DFT results

[DFT-LDA] intermetallic Mg4HfZrPb2 in P4/mmm (remark: doubtful: it includes the strain energy of another functional's geometry): formation energy referenced to the P4/mmm phases of Mg2HfPb and Mg2ZrPb = -0.133 meV/atom
[DFT-LDA] Mg8Hf3ZrPb4 in I4/mmm (remark: doubtful: it includes the strain energy of another functional's geometry): formation energy referenced to the P4/mmm phases of Mg2HfPb and Mg2ZrPb = -0.387 meV/atom